Relaxed structures from a DFT study of EtSH adsorbed on GaAs(100)-(2×2), ending in As dimers with one H each

They can include metastable forms and reference structures, such as a clean host or a free molecule. Learned potentials proposed many of the starting structures, and made any amorphous part.

A slab (As40C2Ga32H14S), relaxed in r2SCAN+rVV10 with the first 36 atoms held:
89
Lattice="11.2952 0 0 0 11.2952 0 0 0 35" pbc="T T F"
H 3.93 3.989 5
H 10.189 4.482 5
H 9.578 9.637 5
H 4.541 10.13 5
As 6.582 0.918 6.049
As 1.889 1.906 6.049
As 0.935 6.565 6.049
As 7.537 7.554 6.049
As 3.645 3.647 6.444
As 10.473 4.824 6.444
As 9.293 9.295 6.444
As 4.826 10.472 6.444
Ga 2.819 0.202 7.573
Ga 5.653 2.621 7.573
Ga 0.199 2.83 7.589
Ga 2.625 5.642 7.589
Ga 8.466 5.85 7.573
Ga 0.005 8.269 7.573
Ga 5.846 8.477 7.589
Ga 8.273 11.289 7.589
As 9.883 1.412 8.899
As 7.059 4.236 8.864
As 4.236 7.059 8.899
As 1.412 9.883 8.864
As 4.236 1.412 9.125
As 9.883 7.059 9.125
As 1.412 4.236 9.158
As 7.059 9.883 9.158
Ga 0 0 10.434
Ga 5.648 0 10.434
Ga 2.824 2.824 10.434
Ga 8.471 2.824 10.434
Ga 0 5.648 10.434
Ga 5.648 5.648 10.434
Ga 2.824 8.471 10.434
Ga 8.471 8.471 10.434
As 4.289 4.192 11.839
As 9.831 4.279 11.84
As 9.934 9.841 11.839
As 4.184 9.926 11.839
As 1.452 1.363 11.853
As 7.019 1.462 11.852
As 7.101 7.009 11.854
As 1.371 7.109 11.853
Ga 8.496 0.006 13.114
Ga 11.27 2.82 13.115
Ga 2.848 5.651 13.113
Ga 5.622 8.465 13.114
Ga 5.655 2.853 13.401
Ga 8.464 5.617 13.403
Ga 0.001 8.494 13.399
Ga 2.823 11.272 13.399
As 1.413 4.235 14.438
As 7.059 9.883 14.436
As 9.875 1.42 14.485
As 4.239 7.053 14.482
As 4.239 1.417 14.865
As 7.058 4.234 14.916
As 9.882 7.054 14.866
As 1.411 9.883 14.9
Ga 11.269 0.242 16.089
Ga 8.5 2.592 16.123
Ga 2.591 2.863 16.068
Ga 0.236 5.607 16.066
Ga 5.612 5.877 16.114
Ga 2.849 8.229 16.091
Ga 8.234 8.503 16.06
Ga 5.884 11.261 16.061
As 10.495 3.635 17.227
As 3.626 4.832 17.234
As 4.824 9.301 17.209
As 9.295 10.464 17.21
As 7.546 0.89 17.626
As 0.941 1.904 17.62
As 1.883 6.565 17.623
As 6.567 7.573 17.616
H 4.509 9.652 18.646
H 9.61 10.111 18.647
H 10.198 3.987 18.663
H 3.933 4.484 18.67
S 7.006 4.196 19.188
H 7.797 3.222 19.668
H 8.932 6.434 19.668
H 6.537 6.178 20.34
C 7.26 5.388 20.546
C 8.668 5.947 20.608
H 9.398 5.159 20.799
H 8.748 6.684 21.411
H 6.97 4.906 21.479

A slab (As40C2Ga32H14S), relaxed in r2SCAN+rVV10 with the first 36 atoms held:
89
Lattice="11.2952 0 0 0 11.2952 0 0 0 35" pbc="T T F"
H 3.93 3.989 5
H 10.189 4.482 5
H 9.578 9.637 5
H 4.541 10.13 5
As 6.582 0.918 6.049
As 1.889 1.906 6.049
As 0.935 6.565 6.049
As 7.537 7.554 6.049
As 3.645 3.647 6.444
As 10.473 4.824 6.444
As 9.293 9.295 6.444
As 4.826 10.472 6.444
Ga 2.819 0.202 7.573
Ga 5.653 2.621 7.573
Ga 0.199 2.83 7.589
Ga 2.625 5.642 7.589
Ga 8.466 5.85 7.573
Ga 0.005 8.269 7.573
Ga 5.846 8.477 7.589
Ga 8.273 11.289 7.589
As 9.883 1.412 8.899
As 7.059 4.236 8.864
As 4.236 7.059 8.899
As 1.412 9.883 8.864
As 4.236 1.412 9.125
As 9.883 7.059 9.125
As 1.412 4.236 9.158
As 7.059 9.883 9.158
Ga 0 0 10.434
Ga 5.648 0 10.434
Ga 2.824 2.824 10.434
Ga 8.471 2.824 10.434
Ga 0 5.648 10.434
Ga 5.648 5.648 10.434
Ga 2.824 8.471 10.434
Ga 8.471 8.471 10.434
As 4.288 4.193 11.839
As 9.831 4.279 11.839
As 9.934 9.841 11.839
As 4.184 9.925 11.839
As 1.452 1.363 11.853
As 7.019 1.462 11.853
As 7.101 7.009 11.853
As 1.371 7.109 11.854
Ga 8.495 0.006 13.115
Ga 11.271 2.821 13.113
Ga 2.848 5.651 13.114
Ga 5.623 8.465 13.114
Ga 5.655 2.855 13.401
Ga 8.464 5.618 13.401
Ga -0.001 8.493 13.4
Ga 2.822 11.271 13.399
As 1.412 4.235 14.438
As 7.06 9.881 14.437
As 9.879 1.418 14.483
As 4.241 7.053 14.484
As 4.237 1.418 14.862
As 7.06 4.237 14.914
As 9.88 7.054 14.867
As 1.411 9.882 14.899
Ga 11.268 0.24 16.091
Ga 8.502 2.591 16.115
Ga 2.59 2.862 16.066
Ga 0.234 5.607 16.067
Ga 5.617 5.882 16.119
Ga 2.848 8.229 16.091
Ga 8.232 8.502 16.066
Ga 5.881 11.263 16.057
As 10.496 3.635 17.232
As 3.627 4.832 17.23
As 4.82 9.305 17.206
As 9.292 10.465 17.21
As 7.545 0.895 17.618
As 0.943 1.902 17.621
As 1.884 6.564 17.622
As 6.565 7.582 17.631
H 4.501 9.662 18.641
H 9.608 10.117 18.647
H 10.204 3.993 18.669
H 3.93 4.478 18.667
S 7.165 4.307 19.028
H 6.451 5.228 19.697
H 8.343 2.569 20.059
H 5.958 1.935 20.388
C 7.633 3.29 20.468
C 6.456 2.583 21.11
H 8.17 3.923 21.175
H 5.724 3.3 21.486
H 6.793 1.971 21.95

A slab (As40C2Ga32H14S), relaxed in r2SCAN+rVV10 with the first 36 atoms held:
89
Lattice="11.2952 0 0 0 11.2952 0 0 0 35" pbc="T T F"
H 3.93 3.989 5
H 10.189 4.482 5
H 9.578 9.637 5
H 4.541 10.13 5
As 6.582 0.918 6.049
As 1.889 1.906 6.049
As 0.935 6.565 6.049
As 7.537 7.554 6.049
As 3.645 3.647 6.444
As 10.473 4.824 6.444
As 9.293 9.295 6.444
As 4.826 10.472 6.444
Ga 2.819 0.202 7.573
Ga 5.653 2.621 7.573
Ga 0.199 2.83 7.589
Ga 2.625 5.642 7.589
Ga 8.466 5.85 7.573
Ga 0.005 8.269 7.573
Ga 5.846 8.477 7.589
Ga 8.273 11.289 7.589
As 9.883 1.412 8.899
As 7.059 4.236 8.864
As 4.236 7.059 8.899
As 1.412 9.883 8.864
As 4.236 1.412 9.125
As 9.883 7.059 9.125
As 1.412 4.236 9.158
As 7.059 9.883 9.158
Ga 0 0 10.434
Ga 5.648 0 10.434
Ga 2.824 2.824 10.434
Ga 8.471 2.824 10.434
Ga 0 5.648 10.434
Ga 5.648 5.648 10.434
Ga 2.824 8.471 10.434
Ga 8.471 8.471 10.434
As 4.288 4.192 11.839
As 9.83 4.279 11.838
As 9.934 9.84 11.839
As 4.185 9.925 11.84
As 1.453 1.362 11.853
As 7.019 1.462 11.853
As 7.1 7.01 11.853
As 1.372 7.109 11.853
Ga 8.494 0.004 13.115
Ga 11.268 2.819 13.112
Ga 2.849 5.651 13.114
Ga 5.623 8.465 13.116
Ga 5.655 2.853 13.401
Ga 8.463 5.617 13.4
Ga 0.001 8.494 13.399
Ga 2.824 11.271 13.399
As 1.408 4.236 14.435
As 7.058 9.883 14.439
As 9.878 1.416 14.483
As 4.243 7.05 14.486
As 4.239 1.415 14.865
As 7.059 4.235 14.914
As 9.881 7.053 14.863
As 1.413 9.882 14.9
Ga 11.27 0.239 16.091
Ga 8.502 2.588 16.115
Ga 2.586 2.861 16.06
Ga 0.232 5.607 16.067
Ga 5.619 5.876 16.122
Ga 2.85 8.227 16.091
Ga 8.238 8.502 16.059
Ga 5.886 11.263 16.068
As 10.493 3.636 17.231
As 3.622 4.829 17.224
As 4.824 9.3 17.211
As 9.298 10.46 17.209
As 7.555 0.892 17.63
As 0.941 1.904 17.619
As 1.883 6.563 17.621
As 6.575 7.578 17.625
H 4.508 9.649 18.648
H 9.617 10.104 18.644
H 10.194 3.987 18.668
H 3.906 4.46 18.659
S 7.08 4.332 19
H 7.518 3.224 19.626
H 5.609 5.87 19.975
C 6.185 5.054 20.416
H 5.476 4.312 20.787
H 7.779 6.324 21.117
C 7.1 5.568 21.51
H 7.698 4.762 21.937
H 6.511 6.016 22.314
